Computed values

Within DD-PBE0 on HSE06 geometries, the complex formed by C at the B position and a vacant B site in hexagonal BN (at the measured lattice, charge -1, spin 1/2, about Cs symmetry, nucleus: B with 3 N at 1.40 to 1.49 Å, 3.75 Å from the atom with the most spin) is found to have an isotropic ¹¹B hyperfine coupling a of 9.72 MHz, an axial ¹¹B hyperfine coupling b (A∥ = a + 2b) of 5.08 MHz, a quadrupole coupling eQVzz/h of ¹¹B of 3.45 MHz and a net spin on the atom (in its Voronoi cell) of 0.011 electrons.